Calculated properties

compound, symmetry, system, method, remark, result
tantalum disilicide, "P6222, hexagonal", "vacancy-mediated migration of cobalt, on Ta's site, paired with a vacancy of Ta", PBEsol on r²SCAN geometries, not checked against measurements, solute–vacancy binding enthalpy at 0 K (positive when the pair is bound) 0.17 eV
*CCH2OH → *CCHOH + *H over Ru(0001), -, -, harmonic transition-state theory on optB88-vdW//rev-vdW-DF2, the same calculation in rev-vdW-DF2 missed its lab check on barriers, log10(k_f/s⁻¹) at 200 °C 11.9; log10(k_f/s⁻¹) at 300 °C 12.1; log10(k_f/s⁻¹) at 400 °C 12.3; log10 of the reverse reaction rate per site in s⁻¹ at unit coverages and 300 °C 7.6
reaction TiCl* + H* → Ti* + HCl* on Al-terminated Al3Ti(110), -, -, optB88-vdW//rev-vdW-DF2, this method puts whole depositions too far uphill, reaction energy with each species adsorbed separately 2.27 eV
dissociation of an isolated Re(O)H molecule into ReH and O⁻ upon capture of a free electron, -, -, r²SCAN-D4//ωB97X-D3(BJ), "not checked against measurements; includes a large, rough spin-orbit shift; a ground state's spin is unsure", thermochemical reaction threshold ΔE(0 K) 5.36 eV
Os-rich anti-phase boundary on the (2 1 0) plane with translation vector 1/2[1 -1 1] in OsAl (CsCl structure), -, -, DFT-r2SCAN, not checked against measurements, "γ_APB, Δμ_Al = 0 relative to elemental Al 1.145 J m⁻²"
Mo(OH)F4(ads) → MoF4(ads) + OH(ads) on Mo(110), -, -, RPBE//rev-vdW-DF2, this method puts whole depositions too far uphill, reaction energy with each species adsorbed separately -0.48 eV
gas-phase dissociation SiF2(OEt)⁻ → SiF2 + OEt⁻, -, -, ωB97M-V//ωB97X-D3(BJ), not checked against measurements, dissociation energy (T = 0 K) 3.23 eV
gaseous NI2⁻, -, "in loosely held pieces, anion of: nitrogen diiodide", ωB97M-V//ωB97X-D3(BJ), -, ground-state 2S + 1 value 3
isolated neutral Br–Re atom pair, -, "lowest electronic state found, head-on collision, by centre-of-mass energy", scalar-relativistic r²SCAN, "not checked against measurements; lacks spin-orbit coupling, which matters here", minimum approach distance at an energy of 1 eV 1.857 Å; minimum approach distance at an energy of 3 eV 1.785 Å; minimum approach distance at an energy of 10 eV 1.635 Å; minimum approach distance at an energy of 30 eV 1.428 Å; minimum approach distance at an energy of 100 eV 1.164 Å
germanium (space group Fd-3m) substitutionally doped with boron to 2.0×10²⁰ atoms/cm³ (0.463 atomic percent), -, "periodic array of neutral dopants, at the undoped r2SCAN lattice, no spin-orbit coupling, conduction band edge taken at L", LAK on r²SCAN geometries, the same calculation in HSE06 missed its lab check, absorption-edge blueshift 0.269 eV; hole optical effective mass 0.269 m_e; ω_p (unscreened) 1.02 eV
dizirconium silicide, "I4/mcm, tetragonal", silicon vacancy, DFT-PBEsol, the same calculation in r2SCAN missed its lab check on diffusion in compounds, "effective energy of formation of the defect at 300 °C, stoichiometric crystal 2.44 eV"
monoclinic (P21/c) Hf0.5Zr0.5O2, -, "clamped to the polar phase's (011) plane at -3% biaxial strain, in its own lowest orientation, one quasi-random Hf16Zr16O64 cell", r²SCAN+rVV10, -, crystallographic density 7.911 g cm⁻³; effective polar phonon frequency 335 cm-1
a Ga dangling bond (backed by two As and one O) near the interface of Al2O3 on Ga-terminated GaAs(001), -, "0.5 Å into the GaAs from interface 2, the lower cation-terminated (001) face of GaAs against Al2O3, total charge 0, reaction: Ga• + NH3 → Ga-NH2 + H", RPBE + transition-state theory with a kT/h prefactor, "one path at one site in one model; the released atom ends up bonded, not free; not checked against measurements", common logarithm of the zero-point-corrected back-reaction rate in s⁻¹ at 125 °C 9.9; common logarithm of the zero-point-corrected back-reaction rate in s⁻¹ at 400 °C 11.4
inward diffusion of N at the Si-terminated MnP-type RhSi(011) surface, -, "axes b < a < c, 1.3 N atoms/nm², from its most stable site on the surface to that up to 2.15 Å deep", r²SCAN+rVV10 + harmonic transition-state theory on rescaled rev-vdW-DF2 geometries and vibrations, not checked against measurements, decadic logarithm of the 200 °C rate coefficient in s⁻¹ -6.6; decadic logarithm of the 300 °C rate coefficient in s⁻¹ -3.2; decadic logarithm of the 400 °C rate coefficient in s⁻¹ -0.8
(0001) face of α-quartz (SiO2) carrying 9.7 geminal silanol groups per square nanometre, -, "ordered monolayer of the aminosilane C16H37NSi (O-H* + R-SiMe2(NMe2) → O-SiMe2R* + HNMe2, R = dodecyl), 3.25 molecules per nm², 2 per cell", BEEF-vdW on rev-vdW-DF2 geometries, not checked against measurements, "average reaction energy per adsorbate (uncoated surface and gas as reference, negative = favourable) -0.65 eV"
amorphous In-Ga oxide (In:Ga = 1:1), -, "In atom (bonded to 5 O; to 6 O without the defect; 3.77 Å from the defect) at an O vacancy (charge +2; the missing O was bonded to 1 In and 2 Ga; nearest metals In at 2.1 Å, Ga at 2.2 Å, Ga at 2.3 Å, Ga at 2.7 Å and Ga at 3.2 Å)", LAK on r²SCAN geometries, "such values missed their lab check, which had only other elements; a learned potential made the glass; includes a lasting rearrangement of the glass", ¹¹⁵In quadrupolar coupling constant C_Q -169 MHz